Simulation summary

crystal	space group	case	theory	result
tetragonal Sn3Pd12Ti	P4/mmm, tetragonal	-	LDA	density of states within about 0.4 eV of the Fermi level 0.346 states/eV per atom
rhombohedral Pb2IrNaO6	R3, rhombohedral	neutral interstitial H atom (H_i), supercell size: 40 atoms	HSE06	density of states within about 0.4 eV of the Fermi level 0.276 states/eV per atom
tetragonal SnGaRh2Ta8	P422, tetragonal	-	GGA-PBEsol	density of states within about 0.4 eV of the Fermi level 0.859 states/eV per atom; shear modulus (Hill average) 59.72 GPa; Young's modulus (Hill average) 163.7 GPa; highest zone-centre vibration of the computed cell 307.5 cm⁻¹; Poisson's ratio (Hill average) 0.371; longitudinal speed of sound in a polycrystal 4.441 km/s
tetragonal Co2FeS4	I41/amd, tetragonal	Cr on the Fe site (CrFe), substituted fraction x = 1/4	r2SCAN+rVV10	density of states within about 0.4 eV of the Fermi level 0.748 states/eV per atom
IrRh2Pt	P4/mmm	-	r2SCAN+rVV10	density of states within about 0.4 eV of the Fermi level 1.139 states/eV per atom
monoclinic WOBr2I2	C2/m, monoclinic	-	optPBE-vdW	density of states within about 0.4 eV of the Fermi level 0.319 states/eV per atom
tetragonal Fe4HfGe2	P42/mnm, tetragonal	neutral Ge vacancy (VGe), supercell size: 28 atoms	LDA	density of states within about 0.4 eV of the Fermi level 0.978 states/eV per atom; spin polarisation near the Fermi level -16.78 %; net spin moment of the cell 30.51 μB; largest spin moment on one atom 2.264 μB
tetragonal RhSrPF	P4/nmm, tetragonal	-	LDA	density of states within about 0.4 eV of the Fermi level 0.446 states/eV per atom